Benchmark for ErSi (Pnma)

### Density
| source | value | notes |
|---|---|---|
| r2SCAN+rVV10 | 7.87 g/cm³ | calculated |
| r²SCAN | 7.8 g/cm³ | calculated |
| measured | 7.874 g/cm³ | FeB type, X-ray |